First-principles data

Compound, Space group, System, Theory, Remark, Result, expt.
ordered W0.5Mo0.5O3, P21/m, -, GGA-PBE, -, hole effective mass (harmonic mean over directions) 1.739 m₀, -
Y2Sc2GaN5, Cm, -, LAK, -, hole effective mass (harmonic mean over directions) 0.542 m₀, -
ordered In0.5Ga0.25Sc0.25N, I-4, +0.8% biaxial strain in the (100) plane, GGA-PBEsol, doubtful, hole effective mass (harmonic mean over directions) 1.970 m₀, -
Ba2PbHf3O9, P4/mmm, +0.75% biaxial strain in the (110) plane, GGA-PBE, doubtful, hole effective mass (harmonic mean over directions) 1.671 m₀, -
LaScTa2O8, Cm, "+2% uniaxial strain along [100], other dimensions held", BLYP, doubtful, hole effective mass (harmonic mean over directions) 5.001 m₀, -
ScInO3, P63/mmc, -, GGA-PBEsol, doubtful, hole effective mass (harmonic mean over directions) 0.691 m₀, -
ordered Ga0.75Al0.25N, Pm, at 16 GPa, GGA-PBE, -, hole effective mass (harmonic mean over directions) 0.616 m₀, -
Zr2TiSiO8, I-4m2, -, PBE+U, -, hole effective mass (harmonic mean over directions) 4.118 m₀, -
α-cristobalite SiO2, -, at 3 GPa, r²SCAN+rVV10, -, hole effective mass (harmonic mean over directions) 1.937 m₀, -
anatase (TiO2), -, -, GGA-PBE, -, hole effective mass (harmonic mean over directions) 1.486 m₀, hole mass = 0.8 m_e (anatase)
Hg11Ga4P4Cl16, C2/m, -2% uniaxial strain along [001], DFT-LDA, doubtful, hole effective mass (harmonic mean over directions) 7.268 m₀, -
rhombohedral CsGeBr3, -, +1.5% shear strain between [0001] and [11-20], GGA-PBEsol, -, hole effective mass (harmonic mean over directions) 0.052 m₀; elastic strain energy 0.271 meV atom⁻¹; shear stress 0.174 GPa, -
Mg5Zn2O7, C2/m, -1.5% biaxial strain in the (100) plane, GGA-PBEsol, doubtful, hole effective mass (harmonic mean over directions) 1.056 m₀, -
Pb2MgSe2Te, P-3m1, +2.4% uniaxial strain along [0001], GGA-PBE, -, hole effective mass (harmonic mean over directions) 0.232 m₀; elastic strain energy 2.610 meV atom⁻¹; longitudinal stress in uniaxial tension (+) or compression (−) 1.284 GPa, -
HfTiO4, P21, -0.5% uniaxial strain along [100], GGA-PBEsol, doubtful, hole effective mass (harmonic mean over directions) 2.917 m₀, -
ordered Sn0.5Si0.5O2, P21, -, GGA-PBEsol, doubtful, hole effective mass (harmonic mean over directions) 5.162 m₀, -